We ran r2SCAN on Au2LiNaGe2 (Imm2) and found that its magnetic moment per atom is 0.00 μB per atom.
When Cu2GaTe2I (I-4m2) is calculated with r2SCAN+rVV10, the magnetic moment per atom is 0.00 μB per atom.